| Formula | Space group | System | Functional | Substitution energy [eV] |
|---|---|---|---|---|
| Y₅Co₂Pt | #69 | Ni_{Co} defect, site fraction 1/8 | MACE-MPA-0 (machine-learned potential) | -0.3 |